Computed values

At the r²SCAN+rVV10 level, an isolated Sb adatom on clean β-Si₃N₄(0001) (remark: the surface is metastable, as it has a lower form) shows a shortest distance to an N atom at the transition state of the lowest-barrier hop of 2.09 Å, a zTS − z_top(clean) for the lowest-barrier hop of 1.37 Å, a Bader charge at the transition state for the most favourable hop of 0.49 e and a magnitude of the adatom's Hirshfeld spin moment at the transition state of the lowest-barrier hop of 0.90 Bohr magnetons.

At the r²SCAN+rVV10 level, Fe_1 on clean ZrN(100) (remark: the program warned about an electronic state) shows a nearest N neighbor distance at the minimum-energy binding site of 1.89 Å, a height above the topmost atom of the clean surface at the most stable adsorption site of 1.76 Å, an atoms-in-molecules (AIM) charge at the lowest-energy site of -0.31 e and an abs(ms) of the adatom from Hirshfeld partitioning, lowest-energy adsorption site of 3.51 Bohr magnetons.

According to r²SCAN+rVV10, Mg₁/h-BN monolayer (single adatom) has a shortest distance to an N atom at the transition state of the lowest-barrier hop of 3.81 Å, a zTS − z_top(clean) for the lowest-barrier hop of 3.60 Å, a Bader charge at the transition state for the most favourable hop of 0.06 e and a magnitude of the adatom's Hirshfeld spin moment at the transition state of the lowest-barrier hop of 0.00 Bohr magnetons.

At the r²SCAN+rVV10 level, isolated Co_ad on Cu(100) with a 1/4 ML N adlayer (remark: the added element's arrangement is assumed) shows a shortest distance to an N atom at the transition state of the lowest-barrier hop of 1.69 Å, a zTS − z_top(clean) for the lowest-barrier hop of 1.39 Å, a Bader charge at the transition state for the most favourable hop of 0.53 e and a magnitude of the adatom's Hirshfeld spin moment at the transition state of the lowest-barrier hop of 1.90 Bohr magnetons.